Computed values

1. α-AlF3 in R-3c, Si on F's site: HSE distance from the Si atom to its nearest neighbour, Al (charge 0) 2.32 Å, displacement of the Si atom from the lattice site (charge 0) 0.86 Å, distance from the Si atom to its nearest neighbour, Al (charge -1) 2.33 Å, displacement of the Si atom from the lattice site (charge -1) 1.07 Å, distance from the Si atom to its nearest neighbour, Al (charge -2) 2.29 Å, displacement of the Si atom from the lattice site (charge -2) 1.05 Å